Computed values

DFT-r2SCAN predicts that a N–Sn defect pair (Nᵢ–Sn_Hf) in monoclinic HfO₂ (P2₁/c) (charge state -1, at the O site coordinated by 3 Hf at 2.04–2.14 Å) (remark: such values missed their lab check, which had only other elements) has an initial-state Hf 4f core-level binding-energy shift relative to the perfect crystal (single atom 2.6 Å from the defect center, lower value of the 2 inequivalent sites at that distance) of -0.45 eV, an initial-state Hf 4f core-level binding energy shift relative to the pristine crystal for an atom 2.6 Å from the defect center (higher value of 2 inequivalent site types at that distance) of -0.30 eV, an initial-state Hf 4f core-level shift ΔEB with respect to the perfect crystal for the atom at 3.4 Å from the defect centre of -0.08 eV, an initial-state Hf 4f core-level shift ΔEB with respect to the perfect crystal for the atom at 3.6 Å from the defect centre of -0.18 eV, an initial-state Hf 4f core-level shift ΔEB with respect to the perfect crystal for the atom at 5.4 Å from the defect centre of -0.33 eV and an initial-state Hf 4f core-level shift ΔEB with respect to the perfect crystal for the atom at 5.5 Å from the defect centre of -0.31 eV.